- surface-hydroxylated (-111)-oriented monoclinic HfO2 carrying 2.3 terminally bound and 2.3 bridged OH per nm², reaction O-H* + Ru(EtCp)2 → O-Ru(EtCp)* + EtCpH (Ru(EtCp)2 = bis(ethylcyclopentadienyl)ruthenium) at a full inhibitor layer of (dimethylamino)trimethylsilane (bound by SiMe3(NMe2) + H* → SiC3H9* + C2H7N; 3.1 per nm²), A = 1.31 nm², P = 10 Pa: transition-state theory on HSE06-D3(BJ)//r²SCAN+rVV10 (remark: not checked against measurements; crowded by its periodic images; from a constrained structure, not a true saddle; with estimated vibrations) log10 of the first-order rate constant for reaction of the adsorbed species, in s⁻¹, at 250 °C -48.2
- α-cristobalite SiO2(101) with 4.9 single silanols per nm², reaction O-H* + MoCl5 → O-MoCl4* + HCl at a full inhibitor layer of (dimethylamino)trimethylsilane (bound by SiMe3(NMe2) + H* → SiC3H9* + C2H7N; 2.5 per nm²), 1.63 nm² cell, gas at 10 Pa: transition-state theory on optB88-vdW//r²SCAN+rVV10 (remark: not checked against measurements; with estimated vibrations) activation energy of the reaction from the adsorbed state, from the local Arrhenius slope at 400 °C 1.79 eV, log10 of the first-order rate constant for reaction of the adsorbed species, in s⁻¹, at 400 °C -2.6, base-10 logarithm of the reverse rate coefficient in s⁻¹ at 400 °C 8.8, lg of the reactive collision probability at the surface at 400 °C -15.6